Calculated properties

When a regular Si-N bond near the interface of nitrided SiO2 on the polar faces of 4H-SiC (0.3 Å into the amorphous SiO2 from interface 1, the Si face, (0001), of 4H-SiC against nitrided SiO2, total charge 0, reaction: Si-N + HF → Si-F + H-N) is calculated with HSE (remark: one path at one site in one model; an end point may not be fully relaxed; the path dips below its start; not checked against measurements), the energy of the final state relative to the initial state is 0.47 eV.
When an O vacancy near the interface of m-HfO2(001) on a-SiO2 (0.8 Å into the monoclinic HfO2 from interface 2, total charge 0, reaction: among the atoms of the O vacancy + H2, a step that forms Hf-H) is calculated with r2SCAN+rVV10 (remark: one path at one site in one model; the start was held apart, and is no minimum; not checked against measurements), the energy of the final state relative to the initial state is -1.66 eV.
When a threefold-coordinated As with a dangling bond (bonded to one Al, one Ga and one In) near the interface of Al2O3 on As-terminated (001) In0.5Ga0.5As (1.0 Å into the In0.5Ga0.5As from interface 2, the lower As-terminated (001) face of In0.5Ga0.5As against Al2O3, total charge 0, reaction: As-H + NH3 → As-NH2 + H2) is calculated with HISS (remark: one path at one site in one model; an end point may not be fully relaxed; the path dips below its end; not checked against measurements), the energy of the final state relative to the initial state is 1.62 eV.
When an O₂Si≡Si• centre near the SiO2/Si(001) interface, model 2 (0.9 Å into the amorphous SiO2 from interface 1, total charge 0, reaction: Si-F → bare Si + F in a nearby bond) is calculated with HISS (remark: one path at one site in one model; the end is hardly a minimum; not checked against measurements), the energy of the final state relative to the initial state is 3.28 eV.
We ran HSE on a regular Si–O bond near the interface of orthorhombic-phase Hf0.5Zr0.5O2(100) on amorphous SiO2 (0.1 Å into the amorphous SiO2 from interface 2, total charge 0, reaction: among the atoms of Si-O + H2, a step that breaks Si-O and H-H and forms Zr-O, Si-H and O-H) (remark: one path at one site in one model; not checked against measurements) and found that its energy of the final state relative to the initial state is 1.84 eV.